Simulation summary

detailed balance with unit sticking on RPBE//rev-vdW-DF2 gives SiF₂ on Mo(111) (remark: the same calculation in rev-vdW-DF2 missed its lab check on binding energies) a log10 of the desorption rate constant in s⁻¹ at 200 °C of -7.7, a log10 of the desorption rate constant in s⁻¹ at 300 °C of -3.4 and a log10 of the desorption rate constant in s⁻¹ at 400 °C of -0.4.